SiO2(101) surface in the α-cristobalite phase with a silanol number of 4.9 OH/nm² (single silanols), etch step (*O)3Si(SH) + HCl(g) → (*O)3SiCl + H2S(g) (HCl replacing SH), periodic slab with a lateral area of 1.63 nm² / r²SCAN+rVV10 (remark: not checked against measurements) / E_ads of the reactant (negative if bound) -0.37 eV / net energy change from isolated reactants to isolated products -0.26 eV / E(adsorbed products) − E(separated reactants) -0.70 eV / energy required to desorb the volatile reaction product 0.44 eV
Si(111) surface with each topmost Si atom bonded to one H atom, etch step (*Si)3Si• + BCl3(g) → (*Si)3SiCl + BCl2(g) (the dangling bond taking Cl from BCl3), periodic slab with a lateral area of 1.15 nm² / r²SCAN+rVV10 (remark: not checked against measurements; a state is metallic, and so sensitive to the k-mesh) / E_ads of the reactant (negative if bound) -0.47 eV